* AlHMe2 adsorbed on bare Ru(0001), coverage 0.99 per nm², reacted: split into AlCH4 (on Ru) and CH3 (on Ru), 1 Al-C bond opened: vdW-DF2 (remark: the same calculation in r2SCAN+rVV10 missed its lab check; counts from the monomer, though the vapour can be largely dimers; other products may be lower) reactive adsorption energy from the gas (negative if exothermic) -1.96 eV
* a free-standing (10-10) film of 6 cation layers cut from wurtzite (P63mc) ZnO, bare: one-shot HSE06 on r2SCAN+rVV10 orbitals and geometries (remark: not checked against measurements) surface energy γ (mean of both faces) 1.01 J/m2, energy relative to bulk wurtzite (P63mc) 176.3 meV per cation
* monoclinic ZrO₂(-111), hydroxylated (4.5 bridging OH per nm²), reaction Ru(tmm)(CO)3 → Ru(tmm)(CO)2* + CO (Ru(tmm)(CO)3 = tricarbonyl(trimethylenemethane)ruthenium) at a full inhibitor layer of 3-hexyne (bound by hexyne + H* → C6H11*; 3.0 per nm²), A = 1.33 nm², P = 10 Pa: transition-state theory on r2SCAN+rVV10 (remark: not checked against measurements; from a constrained structure, not a true saddle; with estimated vibrations) activation energy for reaction out of the adsorbed state from the Arrhenius equation at 250 °C 4.29 eV, log10 of the forward prefactor in s⁻¹ at 250 °C, with the adsorbed state as the initial state 12.9, lg(k/s⁻¹) for the reaction starting from the adsorbed state, 250 °C -28.4, log10 of the reaction probability at 250 °C -42.6
* the (10-14) twin boundary in WC-type WC: r²SCAN (remark: not checked against measurements) GB energy 3.278 J/m2, ΔV/A 0.12 Å